First-principles data

Compound  Case  Functional  Remark  Result
amorphous HfO2 with 6.7 OH per nm², carrying the product of O-H* + CoCp2 → O-Co(C5H5)* + CpH  reaction Co(C5H5)* + H2 → CoH(C5H5)* + H* (with that H on an atom that held the fragment), 1.19 nm² cell  optB88-vdW//r²SCAN+rVV10  not checked against measurements; one patch of a glass that a learned potential made; the precursor's own reaction is doubtful; the reference surface relaxed to a lower form  E_a from the adsorbed state 0.78 eV; ΔE‡ relative to the separated reactants 0.69 eV; ΔE, separated reactants → adsorbed products, annealed surface 0.35 eV
clean TiN(100)  reaction Ru(chd)(CO)3 → C9H7O3Ru* + H* (by C-H scission, on the surface's metal atoms; Ru(chd)(CO)3 = tricarbonyl(1,3-cyclohexadiene)ruthenium) at a full inhibitor layer of ethanol (bound by EtOH → C2H5O* + ½ H2; 6.7 per nm²), 1.78 nm² cell  r²SCAN+rVV10  not checked against measurements; from a constrained structure, not a true saddle; its electronic state is in doubt  E_a from the adsorbed state 3.42 eV
2×1 reconstruction of Si(100) with one NH₂ and one H coadsorbed on each dimer and NH₂ at the same end of every dimer in a row  reaction N-H* + Hf(MeCp)2Me(OMe) → N-Hf(MeCp)2Me* + MeOH (Hf(MeCp)2Me(OMe) = methoxo(methyl)bis(methylcyclopentadienyl)hafnium), 1.18 nm² cell  optB88-vdW//r²SCAN+rVV10  r2SCAN+rVV10 missed its lab check on barriers; a lower path may exist; crowded by its periodic images  E_a from the adsorbed state 1.13 eV
clean Cu(111)  reaction C7H5O2* → C7H5O* + O* at a full inhibitor layer of benzoic acid (bound by PhCOOH → C7H5O2* + ½ H2; 5.4 per nm²), 1.48 nm² cell  RPBE//r²SCAN+rVV10  r2SCAN+rVV10 missed its lab check on layers' densities and losses; other bonds change too  activation barrier 2.79 eV
clean Ru(0001)  reaction C5H14NSi* → CH2* + C4H12NSi* at a full inhibitor layer of (dimethylamino)trimethylsilane (bound by SiMe3(NMe2) → SiC5H14N* + ½ H2; 1.9 per nm²), 1.57 nm² cell  RPBE//r²SCAN+rVV10  r2SCAN+rVV10 missed its lab check on layers' densities and losses; a lower path may exist  activation barrier 0.37 eV
Si₀.₅Ge₀.₅(100) carrying OH on the Si and H on the Ge of each dimer, alternately on either side of the row  reaction O-H* + MoO2Cl2 → O-MoOCl2(OH)*, 1.22 nm² cell  HSE06-D3(BJ)//r²SCAN+rVV10  r2SCAN+rVV10 missed its lab check on barriers; a lower, reacted state exists; its electronic state is in doubt; one random arrangement of the alloy  E_a from the adsorbed state 1.22 eV
bare W(110)  reaction Hf(MeCp)2Me2 → Hf(MeCp)Me2* + MeCp* (Hf(MeCp)2Me2 = dimethylbis(methylcyclopentadienyl)hafnium) at a full inhibitor layer of acetic acid (bound by AcOH → C2H3O2* + ½ H2; 7.4 per nm²), 1.48 nm² cell  rev-vdW-DF2//r²SCAN+rVV10  not checked against measurements; a surface atom is drawn up, over an unknown barrier; from a constrained structure, not a true saddle; its electronic state is in doubt; the inhibitors move aside, over an unknown barrier  E_a from the adsorbed state 9.74 eV
(101) face of α-cristobalite (SiO₂) bearing 4.9 silicon–hydrogen bonds per square nanometer  reaction Mo(PhEt)2 → Mo(PhEt)* + PhEt (Mo(PhEt)2 = bis(ethylbenzene)molybdenum), 1.63 nm² cell  HSE06-D3(BJ)//r²SCAN+rVV10  r2SCAN+rVV10 missed its lab check on barriers; a lower path may exist; from a constrained structure, not a true saddle  E_a from the adsorbed state 2.54 eV; ΔE‡ relative to the separated reactants 1.78 eV
amorphous Si₃N₄ with surface densities of 4.3 NH₂ and 4.3 NH per nm²  reaction N-H* + Ru(acac)2(CO)2 → N-Ru(acac)(CO)2* + Hacac (Ru(acac)2(CO)2 = bis(acetylacetonato)dicarbonylruthenium), 2.33 nm² cell  r²SCAN+rVV10  this method missed its lab check on barriers; its edge-sharing tetrahedra may be unusually reactive; one patch of a glass that a learned potential made; the saddle may be that of another motion; the slab has a lower form  E_a from the adsorbed state 1.40 eV; ΔE‡ relative to the separated reactants 0.36 eV
disordered RuO₂/Ru(0001) with 3.8 OH nm⁻², a stand-in for ruthenium's native oxide  reaction O-H* + Ru(chd)(CO)3 → O-Ru(CO)3(chd·H)* (Ru(chd)(CO)3 = tricarbonyl(1,3-cyclohexadiene)ruthenium), 1.57 nm² cell  r²SCAN+rVV10  this method missed its lab check on barriers; a lower, reacted state exists; one patch of a glass that a learned potential made; other bonds change too  E_a from the adsorbed state 1.19 eV
wurtzite CoO(0001) with 5.7 bridging OH per nm² (a model of cobalt's native oxide)  reaction C4H12NSi* + H2 → C4H13NSi + H* at a full inhibitor layer of bis(dimethylamino)dimethylsilane (bound by SiMe2(NMe2)2 + H* → SiC4H12N* + C2H7N; 2.8 per nm²), 1.40 nm² cell  optB88-vdW//r²SCAN+rVV10  r2SCAN+rVV10 missed its lab check on layers' densities and losses; a higher saddle may lie on the way; this method nearly closes the oxide's gap  E_a from the adsorbed state 2.32 eV; ΔE‡ relative to the separated reactants 2.23 eV